Simulation summary

When RbCsS (space group R-3m) is calculated with PBEsol+D3(BJ), the volume is 38.1 Å³/atom.
When TiSiO4 (space group I-4m2) is calculated with PBEsol, the volume is 10.0 Å³/atom.